A (100) slab of C15 Ni<sub>2</sub>Gd was studied in r²SCAN, where its workfunction equals 3.2 eV.

Within r²SCAN, LaGeH [Pnma, no. 62] is found to have a computed band gap E<sub>g</sub> of 0.0 eV.

Within r2SCAN+rVV10, wurtzite LaN [P63mc] is found to have a mass per unit volume of 5.86 g/cm^3, a ΔE vs. competing phases of 56 meV per atom and an E<sub>coh</sub> of 6.05 eV/atom. In the lab, LaN (Fm-3m) shows a density of 6.73 g/cm³ and a cohesive energy of 289 kcal/mol (six-coordinate structure).

W<sub>5</sub>Ta<sub>2</sub> [I4/mmm, no. 139] (spin-orbit: if heavy) was studied in the bands' velocities (r2SCAN, with PBEsol's spin-orbit correction), where its plasma frequency (r2SCAN, with any SOC correction) equals 6.19 eV.

SnMo<sub>3</sub>Nb<sub>3</sub>Si [R3, no. 146] was studied in r²SCAN, where its mass per unit volume equals 8.97 g/cm^3, its ΔE vs. competing phases equals 41 meV per atom, its E<sub>coh</sub> equals 5.79 eV/atom and its total DOS at the Fermi energy equals 0.38 per eV per atom.

A (111) slab of AuGd [Cmcm, no. 63] was studied in r²SCAN, where its surface energy σ equals 1.0 J m⁻².

Within r2SCAN+rVV10, a (001) slab of FeMgGe [P4/nmm, no. 129] is found to have a workfunction of 3.9 eV.

Ir<sub>3</sub>La<sub>3</sub>Si<sub>2</sub> [Pnma, no. 62] was studied in r²SCAN, where its modulus of rigidity equals 31 GPa and its modulus of elasticity equals 82 GPa.

Within optB86b-vdW, InTa<sub>3</sub> [Pm-3n, no. 223] is found to have a computed band gap E<sub>g</sub> of 0.0 eV.

Within r²SCAN, Hg4In5Te [C2/m] is found to have a mass per unit volume of 8.96 g/cm^3, a ΔE vs. competing phases of 22 meV per atom, an E<sub>coh</sub> of 1.70 eV/atom and a total DOS at the Fermi energy of 0.36 per eV per atom.

A (112) slab of Al<sub>4</sub>Ca [I4/mmm, no. 139] was studied in r²SCAN, where its workfunction equals 4.0 eV.

Y<sub>2</sub>O<sub>2</sub>Te [I4/mmm, no. 139] was studied in r2SCAN with independent particles and HSE06's gap, at long wavelengths, where its long-wavelength birefringence in the independent-particle approximation equals 0.242 and its independent-particle refractive index in the long-wavelength limit equals 2.50.

ordered Cd<sub>0.25</sub>Zn<sub>0.75</sub>S [P-43m, no. 215] was studied in HSE06, where its ΔE<sub>f</sub> equals -0.9 eV/atom.

Within an independent-particle absorption spectrum (r2SCAN, shifted to HSE06's gap), CuPt-ordered Ga<sub>0.5</sub>Al<sub>0.5</sub>As [R3m, no. 160] is found to have a computed optical absorption edge minus bandgap of 0.06 eV, a birefringence value (Δn) at λ = 589 nm of 0.031 and a refractive index at 589 nm of 3.41.

Within r²SCAN, Be<sub>3</sub>ZnTe<sub>4</sub> [I-42m, no. 121] is found to have a magnetic moment of 0.0 μB per atom.

Sn<sub>2</sub>Co<sub>2</sub>Th [P4/nmm, no. 129] was studied in r²SCAN, where its mass per unit volume equals 9.79 g/cm^3, its ΔE vs. competing phases equals 89 meV per atom, its E<sub>coh</sub> equals 4.64 eV/atom and its total DOS at the Fermi energy equals 0.57 per eV per atom.